DFT results

According to scalar-relativistic r2SCAN, an isolated pair of neutral H and Mg atoms (lowest electronic state found, relative to the separate atoms) (remark: not checked against measurements) has a two-body interaction energy at 0.25 Å separation of 199.4 eV, a two-body interaction energy at 0.3 Å separation of 134.9 eV, a two-body interaction energy at 0.35 Å separation of 95.92 eV, a two-body interaction energy at 0.4 Å separation of 71.31 eV, a two-body interaction energy at 0.45 Å separation of 55.03 eV and a two-body interaction energy at 0.5 Å separation of 43.71 eV.